Task: estimate the BLYP result for Ge substituting for Co in Co2HfSi2 (space group I4/mmm) (1 in 10) (remark: doubtful: it includes the strain energy of another functional's geometry).
Answer: ΔE$_{sub}$ 3.14 eV

Q: What does MACE-MPA-0+D3(BJ) (machine-learned potential) give for Hf$_{4}$TeSe$_{3}$H$_{4}$I$_{4}$ (space group R3m, no. 160)?
A: The E$_{form}$ is -1.09 eV atom⁻¹.

Task: estimate the HSE result for the (100) NaCuZrTe$_{3}$ surface (space group Pnma, no. 62) (film thickness 22.1 Å).
Answer: computed bandgap energy 0.58 eV

Task: estimate the BEEF-vdW result for a substitutional iron impurity at the copper site in Ru$_{3}$CuAl$_{6}$ (space group C2, no. 5) (1 out of 4).
Answer: density of states within about 0.4 eV of the Fermi energy 0.340 states/eV per atom

Q: What does HSE12s give for a substitutional chlorine impurity at the oxygen site (site 1 of 6) in CdHg$_{2}$SeO$_{6}$ (space group P$\bar{1}$, no. 2) (1 out of 24)?
A: The computed largest eigenvalue gap in the neighborhood of the Fermi level is 1.792 eV, the computed electronic gap between occupied and empty levels is 1.792 eV, the total magnetic moment per cell is 1 μB and the largest local spin magnetic moment μ$_{spin}$ is 0.212 μB.

Task: estimate the r²SCAN+D3(BJ) result for In2Al3Ga3Te4S4 (space group Cm) (remark: doubtful: the gap is so narrow that the bands may be inverted).
Answer: reciprocal of the direction-averaged inverse hole effective mass 0.302 m_0

Q: What does r²SCAN give for a slab cut parallel to the (100) plane of PdCuGa (around 8 angstroms thick, outermost copper swapped out for lithium) (remark: doubtful)?
A: The density of states within about 0.2 eV of the Fermi energy is 0.469 states/eV per atom.

Q: What does r²SCAN give for the (11$\bar{2}$0) NaCd$_{4}$As$_{3}$ surface (space group R$\bar{3}$m, no. 166) (film thickness 11.1 Å) (remark: doubtful: the gap is so narrow that the bands may be crossed or inverted)?
A: The computed bandgap energy is 0.07 eV.

Q: What does BEEF-vdW give for GaMgBi2 (space group P4/mmm) (remark: doubtful)?
A: The density of states within about 0.4 eV of the Fermi energy is 0.477 states/eV per atom.

Task: estimate the HSE result for the neutral selenium vacancy (site 2 of 2) in a sheet of Mo$_{4}$S$_{5}$Se$_{2}$Te (36 atoms per supercell) (remark: doubtful).
Answer: IP 5.66 eV

Q: What does r²SCAN+D3(BJ)-ATM give for a neutral calcium self-interstitial in Ca$_{2}$CdI$_{6}$ (space group P$\bar{3}$1m, no. 162) (27 atoms per supercell) (remark: doubtful: the moment doesn't fit the electron count, so bands are partly filled on this k-mesh)?
A: The total magnetic moment per cell is 1.25 μB and the largest local spin magnetic moment μ$_{spin}$ is 0.186 μB.

Task: estimate the HSE result for a substitutional platinum impurity at the vanadium site in high-pressure delta-vanadium pentoxide (Pt doping level: 25%) (remark: doubtful).
Answer: computed largest eigenvalue gap in the neighborhood of the Fermi level 1.092 eV
Experimentally, undoped V2O5 (Pmmn) has a band gap of 2.23 eV.

Q: What does HSE give for PtAuGa$_{2}$ (space group P$\bar{3}$m1, no. 164)?
A: The density of states within about 0.4 eV of the Fermi energy is 0.314 states/eV per atom, the G$_{H}$ is 17.74 GPa, the E$_{VRH}$ is 50.64 GPa, the single-crystal elastic constant C11 is 118.2 GPa, the single-crystal elastic constant C12 is 116.5 GPa and the single-crystal elastic constant C13 is 78.21 GPa.

Q: What does r²SCAN+D3(BJ) give for In$_{7}$GaGeP$_{7}$ (space group P1, no. 1) (widely separated impurity pair) (remark: doubtful)?
A: The total magnetic moment per cell is 0.228 μB and the largest local spin magnetic moment μ$_{spin}$ is 0.065 μB.

Task: estimate the DD-RSH-CAM result for Ti substituting for In in TlCu2InCl6 (space group R-3) (1 in 4).
Answer: total magnetic moment per cell 1 μB and largest local spin magnetic moment μ$_{spin}$ 0.919 μB

Task: estimate the GGA-PBEsol result for RhSnTe (space group P2$_{1}$/c, no. 14) (remark: without LO-TO splitting).
Answer: maximum zone-center phonon frequency (no LO-TO splitting) 233 cm-1

Q: What does GGA-PBEsol give for a (010)-oriented surface of lithium tantalate (LiTaO$_{3}$) (space group Cmcm, no. 63) (film thickness 11.3 Å)?
A: The mean nearest-neighbour (NN) spacing is 1.875 Å, the geometric slab thickness excluding atomic radii is 9.777 Å and the shortest interatomic contact is 1.784 Å.

Task: estimate the GGA-PBEsol result for the (010) Pb$_{4}$SnSTe$_{4}$ surface (space group Cm, no. 8) (film thickness 6.9 Å).
Answer: conduction band minimum below the vacuum level 4.09 eV

Q: What does PET-OMAD-S (machine-learned potential) give for SrLaIr$_{2}$Ge$_{4}$ (space group Amm2, no. 38)?
A: The E$_{form}$ is -0.72 eV atom⁻¹.

Q: What does HSE12s give for a substitutional hafnium impurity at the yttrium site in MgYScAl (space group F$\bar{4}$3m, no. 216) (1 out of 8)?
A: The density of states within about 0.4 eV of the Fermi energy is 0.515 states/eV per atom.

Q: What does r²SCAN give for the (110) Sc$_{2}$RhPd surface (space group P4/mmm, no. 123) (film thickness 11.3 Å)?
A: The mean nearest-neighbour (NN) spacing is 2.731 Å, the geometric slab thickness excluding atomic radii is 9.230 Å and the shortest interatomic contact is 2.603 Å.

Task: estimate the GGA-PBEsol result for Cs2UI2Br4 (space group I4/mmm).
Answer: cell volume per atom 40.0 A^3/atom

Q: What does r²SCAN give for a substitutional calcium impurity at the strontium site in SrPtCu$_{4}$ (space group P$\bar{6}$m2, no. 187) (1 out of 6)?
A: The ΔE$_{sub}$ is -0.34 eV.

Q: What does r²SCAN+D3(BJ) give for W$_{3}$MoC$_{2}$ (space group P2/m, no. 10)?
A: The density of states within about 0.4 eV of the Fermi energy is 0.488 states/eV per atom.